First-principles data

Compound; Symmetry; Functional; Electrons per atom (filled shells, O 2p); Band centre from the valence band top (filled shells, O 2p) [eV]
orthorhombic scandium(III) tellurite; Pnma; r2SCAN; 5.0; -2.89